We ran RPBE on Si_{Ge}-B_{Ge} in diamond-cubic germanium in Fd-3m, no. 227 (at the experimental lattice parameters, charge state -1, C_3v symmetry) and found that its B–Si bond length at the defect (64-site supercell, single k-point) is 2.069 Å.